When Li14Mn2O9 in P-3 is calculated with PBEsol, the enthalpy of formation is -1.75 eV atom⁻¹.
We ran BLYP on a neutral H vacancy in KPO2H2 in C2/c (24-atom cell) and found that its calculated occupied-unoccupied gap is 1.326 eV.
When a (110) slab of tetragonal Mg-Ti-Ta compound MgTiTa in P4/nmm, #129 (4.6 Å thick) is calculated with HSEsol, the calculated electronic band gap is 0.00 eV.
When the (100) surface of CaAg3In in I4mm (4.1 Å film) is calculated with r²SCAN+SOC, the vacuum work function is 3.50 eV.
When a (010) slab of monoclinic rubidium vanadium chloride RbVCl6 in C2/m, #12 (10.3 Å thick) is calculated with HSE06, the electron affinity χ is 6.09 eV.
We ran r²SCAN on tetragonal yttrium indium selenide Y4InSe3 in I4/mmm, #139 and found that its enthalpy of formation is -1.70 eV atom⁻¹.
When the point defect Ti_W× (site 2 of 2) in rhombohedral W2TiSi2C5 in R3m, #160 (40-atom simulation cell) is calculated with r²SCAN, the mean outward NN displacement Δr around the defect is 0.054 angstrom and the largest host-atom relaxation distance is 0.071 angstrom.
When a (100) slab of monoclinic rhodium copper selenide RhCuSe4 in P2/m, #10 (9.6 Å thick) is calculated with HSE06, the density of states within about 0.2 eV of the Fermi energy is 0.358 states/eV per atom.